Simulation summary

GGA-PBEsol run on GaAl4As4Sb (space group Imm2) finished: bulk modulus = 67 GPa
HSE06 hybrid DFT run on AuPb (space group P63/mmc) finished: bulk modulus = 67 GPa
PET-OMat-S (machine-learned potential) run on Cs3RuO4 (space group I4/mmm) finished: bulk modulus = 29 GPa
r2SCAN meta-GGA run on Gd3Pb7 (space group Cmmm) finished: bulk modulus = 54 GPa
rVV10 run on CuNCO (space group Cm) finished: bulk modulus = 21 GPa
MACE-MPA-0 (machine-learned potential) run on Pb3Te2Br2 (space group C2/m) finished: bulk modulus = 15 GPa
HSE06 hybrid DFT run on Ba4Mg3Cu (space group P4/mmm) finished: bulk modulus = 17 GPa
MACE-MPA-0 (machine-learned potential) run on NiSe (space group Cmcm) finished: bulk modulus = 113 GPa